[PET-MAD-S 1.6 (machine-learned potential)] CuSnBiTe (space group R3m): Voigt–Reuss–Hill shear modulus = 16.28 GPa, Hill-averaged Young's modulus = 43.12 GPa, elastic stiffness constant C11 = 71.17 GPa, elastic stiffness constant C12 = 28.93 GPa, elastic stiffness constant C13 = 24.75 GPa, elastic stiffness constant C33 = 69.95 GPa
[rigid-ion Morse (force field)] Mg2Zr3TiO10 (space group Cm): Voigt–Reuss–Hill shear modulus = 71.38 GPa, Hill-averaged Young's modulus = 186.6 GPa, maximum phonon frequency at Γ (simulation cell) = 950.8 cm-1, mixing enthalpy with respect to Cmcm MgTi₂O₅ and Cmcm MgZr₂O₅ = 18.90 meV/atom, ν_VRH = 0.307, vL (polycrystal) = 7.868 km/s
[MACE-MPA-0 (machine-learned potential)] LaGa2Sb (space group P4/mmm): Voigt–Reuss–Hill shear modulus = 23.68 GPa, Hill-averaged Young's modulus = 62.13 GPa, elastic stiffness constant C11 = 85.68 GPa, elastic stiffness constant C12 = 48.73 GPa, elastic stiffness constant C13 = 41.43 GPa, elastic stiffness constant C33 = 67.29 GPa
[PET-OMAD-S (machine-learned potential)] cubic Zn₂Si (space group Fm3̄m, no. 225): Voigt–Reuss–Hill shear modulus = 9.23 GPa, Hill-averaged Young's modulus = 26.72 GPa, elastic stiffness constant C11 = 93.05 GPa, elastic stiffness constant C12 = 82.07 GPa, elastic stiffness constant C44 = 13.07 GPa, ν_VRH = 0.448
[PBEsol] orthorhombic SrAlGaSe₄ (space group Ama2, no. 40): Voigt–Reuss–Hill shear modulus = 20.66 GPa, Hill-averaged Young's modulus = 51.45 GPa, ν_VRH = 0.245, vL (polycrystal) = 3.666 km/s, vt (polycrystal) = 2.129 km/s
[MACE-MPA-0+D3(BJ) (machine-learned potential)] ScAsS4 (space group P-1): Voigt–Reuss–Hill shear modulus = 15.38 GPa, Hill-averaged Young's modulus = 39.38 GPa, maximum phonon frequency at Γ (simulation cell) = 406.2 cm-1, ν_VRH = 0.281
[PBEsol] Ir4BiSb3P4 (space group P1): Voigt–Reuss–Hill shear modulus = 98.36 GPa, Hill-averaged Young's modulus = 245.3 GPa, maximum phonon frequency at Γ (simulation cell) = 470.4 cm-1, mixing enthalpy with respect to P21/c IrSbP and P21/c IrBiP = 6.343 meV/atom, ν_VRH = 0.247, vL (polycrystal) = 5.190 km/s
[PET-OMat-S (machine-learned potential)] cubic V₂MoCu (space group Fm3̄m, no. 225): Voigt–Reuss–Hill shear modulus = 47.03 GPa, Hill-averaged Young's modulus = 129.4 GPa, elastic stiffness constant C11 = 211.3 GPa, elastic stiffness constant C12 = 155.0 GPa, elastic stiffness constant C44 = 66.37 GPa, ν_VRH = 0.376